HSE06 + spin-orbit coupling run on monoclinic TiPO4F (space group #15), holes in the valence band finished: thermopower at 300 K for a doping level of 1e+18 cm⁻³ = 749 μV/K, thermopower at 300 K for a doping level of 1e+19 cm⁻³ = 551 μV/K, thermopower at 300 K for a doping level of 1e+20 cm⁻³ = 355 μV/K, thermopower at 300 K for a doping level of 1e+21 cm⁻³ = 170 μV/K
DFT-r2SCAN run on C40 TaGe2 finished: mean coefficient of linear thermal expansion at 1000 K = 10.1 ppm/K, mean coefficient of linear thermal expansion at 1300 K = 10.1 ppm/K
DFT-r2SCAN run on cubic Cr2AgSe4 (space group #227), at 600 K (remark: metallic, and in good metals electrons carry most of the heat; the lattice part leaves out scattering by electrons, so may be too high) finished: lattice thermal conductivity κL = 2.4 W m⁻¹ K⁻¹, lattice thermal conductivity without isotope scattering = 2.4 W m⁻¹ K⁻¹, κ_lat (grain size 100 nm) = 1.7 W m⁻¹ K⁻¹, thermal diffusivity due to phonons = 1.3 mm²/s, isochoric volumetric heat capacity = 1.88 MJ/(m³ K), heat-capacity-weighted phonon–phonon linewidth in per cent of frequency = 2.7
DFT-r2SCAN run on trigonal BaGeIrO6 (space group #149) finished: average frequency weighted by the Ba partial VDOS = 92 cm^-1, average frequency weighted by the Ge partial VDOS = 257 cm^-1, average frequency weighted by the Ir partial VDOS = 199 cm^-1, average frequency weighted by the O partial VDOS = 457 cm^-1
HSE06 + spin-orbit coupling run on α-Sn, electron carriers finished: thermopower at 600 K for a doping level of 1e+18 cm⁻³ = -142 μV/K, thermopower at 600 K for a doping level of 1e+19 cm⁻³ = -185 μV/K, thermopower at 600 K for a doping level of 1e+20 cm⁻³ = -126 μV/K
r²SCAN+rVV10 run on trigonal MgLa6Ge2Se14 (space group #143) (remark: without LO-TO splitting) finished: highest-frequency Γ mode without LO–TO splitting = 305 cm^-1
r²SCAN+rVV10 run on orthorhombic AgLaSrSe3 (space group #62) finished: rms displacement of La along the a axis at 298 K = 0.090 Å, square root of the b-axis mean-square displacement of La at 298 K = 0.082 Å, u_rms of La along c at 298 K = 0.107 Å, rms displacement of Se along the a axis at 298 K = 0.106 Å, square root of the b-axis mean-square displacement of Se at 298 K = 0.098 Å, u_rms of Se along c at 298 K = 0.101 Å
DFT-r2SCAN run on X1-Nd2SiO5 finished: highest polar LO phonon frequency = 1036 cm^-1
HSE06 + spin-orbit coupling run on corundum-type Ta2Mg4O9 (space group #165), holes in the valence band finished: (PF/τ)_max (300 K) = 14 ×10¹⁰ W/(m K² s), (PF/τ)_max (600 K) = 19 ×10¹⁰ W/(m K² s), (PF/τ)_max (900 K) = 18 ×10¹⁰ W/(m K² s)
HSE06 + spin-orbit coupling run on monoclinic Ta3SBr7 (space group #8), holes in the valence band (remark: The holes are so heavy that they may hop rather than move in bands, which the calculation assumes) finished: thermopower at 600 K for a doping level of 1e+18 cm⁻³ = 781 μV/K, thermopower at 600 K for a doping level of 1e+19 cm⁻³ = 583 μV/K, thermopower at 600 K for a doping level of 1e+20 cm⁻³ = 384 μV/K, thermopower at 600 K for a doping level of 1e+21 cm⁻³ = 180 μV/K
r²SCAN + spin-orbit coupling run on monoclinic RbVO2(SeO4)·3H2O (space group #4), holes in the valence band (remark: The holes are so heavy that they may hop rather than move in bands, which the calculation assumes) finished: (PF/τ)_max (300 K) = 1.5 ×10¹⁰ W/(m K² s), (PF/τ)_max (600 K) = 0.88 ×10¹⁰ W/(m K² s), (PF/τ)_max (900 K) = 0.92 ×10¹⁰ W/(m K² s)
PBEsol+U run on monoclinic IrScO4 (space group #14) finished: high-frequency dielectric constant = 22.0, lattice contribution to the permittivity ε_latt = 12.9, refractive index n = 4.70, optical birefringence = 1.150, optical reflectivity at photon energies below Eg = 0.421, electronic polarizability = 13.9 Å³ per formula unit
r²SCAN+rVV10 run on monoclinic La2Br5 (space group #11), at 600 K finished: lattice thermal conductivity κL = 0.76 W m⁻¹ K⁻¹, lattice thermal conductivity without isotope scattering = 0.76 W m⁻¹ K⁻¹, κ_lat (grain size 100 nm) = 0.64 W m⁻¹ K⁻¹, thermal diffusivity due to phonons = 0.59 mm²/s, isochoric volumetric heat capacity = 1.29 MJ/(m³ K), heat-capacity-weighted phonon–phonon linewidth in per cent of frequency = 4.5
DFT-r2SCAN run on tetragonal ZnAgY2As2O2 (space group #115), at 300 K finished: heat-carrier mean free path (median) = 3.2 nm, median speed of heat-carrying phonons = 2.3 km s⁻¹, median relaxation time τ of the heat carriers = 1.3 ps
r²SCAN+U run on tetragonal FeGeMoO6 (space group #102), at 300 K finished: heat-carrier mean free path (median) = 56 nm, median speed of heat-carrying phonons = 4.1 km s⁻¹, median relaxation time τ of the heat carriers = 11 ps
DFT-r2SCAN run on tetragonal Ag2SrBaS2F2 (space group #99) finished: largest component of the Pockels tensor = 1.09 pm/V, maximum n³r = 10.7 pm/V, maximum electro-optic figure of merit n³r/ε (ε along the field) = 0.90 pm/V